Calculated properties

With PBE, we obtain for AlB2-type YB2 in P6/mmm (+2.4% biaxial strain in the (0001) plane, other dimensions held) a density of states within about 0.2 eV of the Fermi level of 0.315 states/eV per atom, a mean Fermi velocity of 6.027 10⁵ m/s, an energy relative to the unstrained cell of 16.57 meV/atom and a mean in-plane stress, positive in tension of 9.239 GPa.

With GFN1-xTB (tight binding), we obtain for Ge9C in No. 160 a density of states within about 0.2 eV of the Fermi level of 0.117 states/eV per atom.

Calculations on NbW2 in No. 164 with revPBE yield a density of states within about 0.2 eV of the Fermi level of 0.803 states/eV per atom and a mean Fermi velocity of 5.497 10⁵ m/s.

With LAK, we obtain for CoAl in No. 221 (at the lattice parameters of RuAl) a density of states within about 0.2 eV of the Fermi level of 0.709 states/eV per atom, a mean Fermi velocity of 4.274 10⁵ m/s and a largest spin moment on one atom of 0.960 μB.